zirconium titanium nickel arsenide (ZrTi2Ni4As4) [Pm, No. 6], free holes; r²SCAN + SOC (remark: The undoped crystal's own electrons and holes change the coefficient by 10 μV/K or more up to 10²¹ per cm³ at 300 K, up to 10²¹ at 600 K and up to 10²¹ at 900 K, and the second set's often at heavier doping and lower temperature too. Those values, of which some even have their sign reversed, hang on the overlap, and on giving electrons and holes the same relaxation time. r2SCAN can close a real gap. HSE06 gives these bands no gap); Seebeck coefficient S at T = 900 K and doping concentration 1e+18 cm⁻³: -2 uV/K; Seebeck coefficient S at T = 900 K and doping concentration 1e+19 cm⁻³: -2 uV/K; Seebeck coefficient S at T = 900 K and doping concentration 1e+20 cm⁻³: 0 uV/K; Seebeck coefficient S at T = 900 K and doping concentration 1e+21 cm⁻³: 15 uV/K
silver mercury vanadium oxide (AgHgVO4) [C2, No. 5], electron carriers; HSE06 + SOC; Seebeck coefficient S at T = 300 K and doping concentration 1e+18 cm⁻³: -534 uV/K; Seebeck coefficient S at T = 300 K and doping concentration 1e+19 cm⁻³: -337 uV/K; Seebeck coefficient S at T = 300 K and doping concentration 1e+20 cm⁻³: -156 uV/K; Seebeck coefficient S at T = 300 K and doping concentration 1e+21 cm⁻³: -50 uV/K
rubidium tin oxide (Rb2SnO2) [P2_12_12_1, No. 19]; r²SCAN; square root of the per-axis mean-square displacement (MSD) of Rb at 298 K: 0.154 angstrom; square root of the per-axis mean-square displacement (MSD) of Sn at 298 K: 0.117 angstrom; square root of the per-axis mean-square displacement (MSD) of O at 298 K: 0.138 angstrom
GeO [Pca2_1, No. 29]; r²SCAN+rVV10; max. phonon frequency: 657 1/cm; maximum longitudinal phonon frequency at the Gamma point: 657 1/cm; phonon band center: 300 1/cm; first-moment Debye temperature: 575 K; widest phononic band gap: 72 1/cm; vibrational energy at 0 K: 55.7 meV per atom